Computed values

[DFT (PBE)] ZnMg4O5 [I4/m, tetragonal]: effective mass of electrons = 0.32 mₑ
[GLLB-SC] SnPtSSe3 [C2/m] (remark: doubtful): effective mass of electrons = 0.72 mₑ
[AM05] CdZnSnGeO6 [R3]: effective mass of electrons = 0.21 mₑ
[DFT (PBE)] MgGeO3 (magnesium metagermanate) [R32, rhombohedral]: effective mass of electrons = 0.30 mₑ
[DFT-LDA] Pt2PdCs2Se4 [Fmmm, orthorhombic]: effective mass of electrons = 0.72 mₑ
[DFT (PBEsol)] NbTaLi2O6 [Fm-3m, cubic] (remark: doubtful): effective mass of electrons = 0.39 mₑ
[DFT (PBEsol)] YAl2InN4 [Pmmm] (remark: doubtful): effective mass of electrons = 0.16 mₑ
[DFT (PBEsol)] LiGaO2 [P41212]: effective mass of electrons = 0.40 mₑ